Calculations on gaseous RhI (name: rhodium monoiodide) with PBE0-D3(BJ)//ωB97X-D3(BJ) (remark: not checked against measurements; includes a large, rough spin-orbit shift; a ground state's spin is unsure) yield an adiabatic ionization energy of 8.22 eV.
Calculations on gaseous CFI2 (name: fluorodiiodomethyl radical) with r2SCAN-D4//ωB97X-D3(BJ) yield an adiabatic ionization energy of 7.69 eV.
With ωB97M-V//ωB97X-D3(BJ), we obtain for gaseous CHF2OCH2 (remark: not checked against measurements) an adiabatic ionization energy of 7.69 eV.
With B2GP-PLYP-D3(BJ)//ωB97X-D3(BJ), we obtain for gaseous ZnBr2 (name: zinc dibromide) (remark: not checked against measurements) an adiabatic ionization energy of 10.75 eV, a vertical electron affinity of 0.38 eV, an adiabatic electron affinity of 1.19 eV and an anion vertical detachment energy of 2.35 eV.
With r2SCAN-D4//ωB97X-D3(BJ), we obtain for gaseous PtI (name: platinum monoiodide) (remark: not checked against measurements; includes a large, rough spin-orbit shift; the ion may have a lower form) an adiabatic ionization energy of 8.59 eV.
With PBE0-D3(BJ)//ωB97X-D3(BJ), we obtain for gaseous CoI2 (name: cobalt diiodide) (remark: not checked against measurements; a ground state's spin is unsure) an adiabatic ionization energy of 9.25 eV.
Calculations on gaseous La(SH) (name: (sulfanyl)lanthanum) with ωB97M-V//ωB97X-D3(BJ) (remark: not checked against measurements; spin-contaminated) yield an adiabatic ionization energy of 5.61 eV, a vertical electron affinity of 0.75 eV, an adiabatic electron affinity of 0.79 eV and an anion vertical detachment energy of 0.86 eV.
Calculations on gaseous IrMeCl (name: chloro(methyl)iridium) with CCSD(T)//ωB97X-D3(BJ) (remark: not checked against measurements; a ground state's spin is unsure) yield an adiabatic ionization energy of 8.65 eV, a vertical electron affinity of 1.86 eV and an anion vertical detachment energy (the anion is rearranged) of 2.87 eV.
Calculations on gaseous PdF3 (name: palladium trifluoride) with PBE0-D3(BJ)//ωB97X-D3(BJ) (remark: not checked against measurements; a ground state's spin is unsure) yield an adiabatic ionization energy of 12.52 eV.
With B2GP-PLYP-D3(BJ)//ωB97X-D3(BJ), we obtain for gaseous InCl(OtBu) (name: (tert-butoxo)chloroindium) (remark: not checked against measurements; the ion is at best metastable) an adiabatic ionization energy of 7.38 eV.
Calculations on gaseous CoOBr (name: bromooxocobalt) with r2SCAN-D4//ωB97X-D3(BJ) (remark: not checked against measurements) yield an adiabatic ionization energy (the cation is rearranged) of 10.60 eV, a vertical electron affinity of 2.61 eV, an adiabatic electron affinity of 2.64 eV and an anion vertical detachment energy of 2.73 eV.
With r2SCAN-D4//ωB97X-D3(BJ), we obtain for gaseous i-Si4H10 (name: isotetrasilane) an adiabatic ionization energy of 8.80 eV.